First-principles data

HSE06@PBE run on GaTe, sheet, on the lattice of GaSe finished: IP = 4.59 eV
MS2 run on BiSb₃Se₆, free-standing 2D crystal finished: IP = 5.56 eV
vdW-DF-C09 run on SrSbSe₂F, free-standing 2D crystal finished: IP = 5.05 eV
HSE06@PBE run on molybdenum trioxide, free-standing 2D crystal finished: IP = 9.60 eV
DFT-r2SCAN run on PtS2, sheet finished: IP = 6.64 eV
LAK run on HgPSeS₂, free-standing 2D crystal finished: IP = 6.26 eV
WC run on PbSnO₂, free-standing 2D crystal (remark: doubtful) finished: IP = 5.69 eV
PBEsol+D3 run on Bi2Se3, sheet finished: IP = 6.00 eV